DFT results

Crystal; Symmetry; Method; Remark; ΔE_mix vs. Cm Mo3S2Se4 and Cm Mo3Te2Se4 [meV/atom]
Mo3TeSSe4; Cm; HSE06+D3(BJ); doubtful: it includes the strain energy of another functional's geometry; 1.597